[r²SCAN] BiSb₃SeTe₅, freestanding sheet, uniaxial strain ε_yy = +2%, y in-plane and ⊥ shortest lattice vector: lattice constant a = 4.263 Å, lattice parameter b = 7.575 Å, avg. NN distance r_NN = 2.933 Å, thickness between the outermost atoms = 7.481 Å, shortest Te–X distance (X in the first shell) = 2.928 Å, d_max from Te to its first coordination shell = 3.399 Å